First-principles data

Formula; Symmetry; System; Method; Mean density of states in a window of roughly ±0.4 eV centred on E_F [states/eV per atom]
TiTaRu2; Cmmm, orthorhombic; substitutional nickel impurity at the ruthenium site (Ni_Ru) (site 1 of 2), 1 in every 12 substituted; GGA-PBEsol; 0.767
Ti3Ir2Si3; Cmcm, orthorhombic; neutral vacancy on the titanium sublattice (V_Ti) (10-fold site), cell size N_atoms = 48; GGA-PBEsol; 0.669